According to vdW-DF3-opt2, rutile magnesium difluoride [No. 136] has a formation energy of -3.7 eV per atom. In the lab, it shows a formation enthalpy of -1124.2 kJ/mol (sellaite, 298.15 K).
According to HSEsol, zincblende mercury(II) selenide has a formation energy of -0.3 eV per atom. As measured, HgSe (F-43m) has a formation enthalpy of -10.4 kcal/mol (298 K).
According to optB86b-vdW, cerium monosilicide [No. 62] has a formation energy of -0.6 eV per atom.
According to r²SCAN, corrected for spin-orbit coupling, K3Ta2AsS11 [No. 9] has a formation energy of -1.0 eV per atom.